Computed values

With r2SCAN meta-GGA, we obtain for Ag3TiF7 (space group R3m) a position of the strongest Raman peak of 548 cm⁻¹, a percentage of the total Raman spectral area in the strongest line of 47, a Raman efficiency (strongest line) of 370 ×10⁻⁹ per cm per sr, a total Raman efficiency S_tot of 770 ×10⁻⁹ per cm per sr and a ⟨ε∞⟩ of 3.45.
With r2SCAN meta-GGA, we obtain for Heusler Ru2HfSn a position of the strongest Raman peak of 222 cm⁻¹.
Calculations on NaSr3Be3(BO3)3F4 (space group R3m) with r2SCAN meta-GGA yield a position of the strongest Raman peak of 996 cm⁻¹, a percentage of the total Raman spectral area in the strongest line of 18, a Raman efficiency (strongest line) of 6.8 ×10⁻⁹ per cm per sr, a total Raman efficiency S_tot of 38 ×10⁻⁹ per cm per sr and a ⟨ε∞⟩ of 2.49.
With r2SCAN+rVV10 and r2SCAN, we obtain for W3MoSe4S4 (space group P3m1) a position of the strongest Raman peak of 346 cm⁻¹, a percentage of the total Raman spectral area in the strongest line of 30, a Raman efficiency (strongest line) of 1400 ×10⁻⁹ per cm per sr, a total Raman efficiency S_tot of 4900 ×10⁻⁹ per cm per sr and a ⟨ε∞⟩ of 11.56.
Calculations on rhombohedral indium oxide with r2SCAN meta-GGA yield a position of the strongest Raman peak of 163 cm⁻¹, a percentage of the total Raman spectral area in the strongest line of 45, a Raman efficiency (strongest line) of 70 ×10⁻⁹ per cm per sr, a total Raman efficiency S_tot of 160 ×10⁻⁹ per cm per sr and a ⟨ε∞⟩ of 4.47. In experiments on In2O3 (Ia-3), the electronic permittivity is 4.08 (single crystal).
With r2SCAN meta-GGA, we obtain for Li3PS4 (space group Pmn21) a position of the strongest Raman peak of 420 cm⁻¹, a percentage of the total Raman spectral area in the strongest line of 34, a Raman efficiency (strongest line) of 290 ×10⁻⁹ per cm per sr, a total Raman efficiency S_tot of 860 ×10⁻⁹ per cm per sr and a ⟨ε∞⟩ of 3.86.
Calculations on ZrSe2 (space group P63mc) with r2SCAN+rVV10 and r2SCAN yield a position of the strongest Raman peak of 195 cm⁻¹, a percentage of the total Raman spectral area in the strongest line of 80, a Raman efficiency (strongest line) of 8100 ×10⁻⁹ per cm per sr, a total Raman efficiency S_tot of 10000 ×10⁻⁹ per cm per sr and a ⟨ε∞⟩ of 10.23.
Calculations on BaAg2SnSe3S (space group P1) with r2SCAN+rVV10 and r2SCAN yield a position of the strongest Raman peak of 208 cm⁻¹, a percentage of the total Raman spectral area in the strongest line of 39, a Raman efficiency (strongest line) of 6000 ×10⁻⁹ per cm per sr, a total Raman efficiency S_tot of 15000 ×10⁻⁹ per cm per sr and a ⟨ε∞⟩ of 6.91.
With r2SCAN meta-GGA, we obtain for scheelite-type yttrium orthovanadate a position of the strongest Raman peak of 847 cm⁻¹, a percentage of the total Raman spectral area in the strongest line of 36, a Raman efficiency (strongest line) of 590 ×10⁻⁹ per cm per sr, a total Raman efficiency S_tot of 1600 ×10⁻⁹ per cm per sr and a ⟨ε∞⟩ of 4.60.
With r2SCAN meta-GGA, we obtain for ε-indium sulfide a position of the strongest Raman peak of 292 cm⁻¹, a percentage of the total Raman spectral area in the strongest line of 31, a Raman efficiency (strongest line) of 480 ×10⁻⁹ per cm per sr, a total Raman efficiency S_tot of 1600 ×10⁻⁹ per cm per sr and a ⟨ε∞⟩ of 7.88. As measured, In2S3 (I41/amd) has an electronic permittivity of 6.5.
With r2SCAN meta-GGA, we obtain for K2LiAlH6 (space group R-3m) a position of the strongest Raman peak of 1541 cm⁻¹, a percentage of the total Raman spectral area in the strongest line of 38, a Raman efficiency (strongest line) of 150 ×10⁻⁹ per cm per sr, a total Raman efficiency S_tot of 400 ×10⁻⁹ per cm per sr and a ⟨ε∞⟩ of 3.14.
With r2SCAN meta-GGA, we obtain for BaSrNF (space group R3m) a position of the strongest Raman peak of 198 cm⁻¹, a percentage of the total Raman spectral area in the strongest line of 43, a Raman efficiency (strongest line) of 1200 ×10⁻⁹ per cm per sr, a total Raman efficiency S_tot of 2900 ×10⁻⁹ per cm per sr and a ⟨ε∞⟩ of 4.83.